Task: estimate the GGA-PBE result for a neutral vacant Ge site (Va(Ge)) (4-fold site) in Be2CaGe2 (No. 129) (30-atom cell, from the pure elements).
Answer: energy of formation 0.84 eV

Task: estimate the GGA-PBEsol result for Si substituting for N in Ga4PN3 (P-43m) (1 in 12) (remark: doubtful: it includes the strain energy of another functional's geometry).
Answer: energy of substitution 2.38 eV

Q: What does HSE06@PBE give for the (10-11) surface of T2-MgAl2C2 (P-3m1) (10.5 Å film)?
A: The valence band maximum below the vacuum level is 4.06 eV.

Q: What does PET-OMat-S (machine-learned potential) give for the (100) AgBr2Cl3LiNa3 surface (No. 44) (4.0 Å film)?
A: The γ_surf is 0.15 J m⁻².